First-principles data

DFT-LDA run on Ga2PN (space group P-4m2, tetragonal) finished: E_mix (ref. GaP and GaN, both F-43m) = 240.8 meV/atom
PBE+D3(BJ) run on Ga4P3N (space group P-43m, cubic) (remark: doubtful: it includes the strain energy of another functional's geometry) finished: E_mix (ref. GaP and GaN, both F-43m) = 143.9 meV/atom
PET-MAD-S 1.6 (machine-learned potential) run on Ga4PN3 (space group P-43m) finished: E_mix (ref. GaP and GaN, both F-43m) = 210.2 meV/atom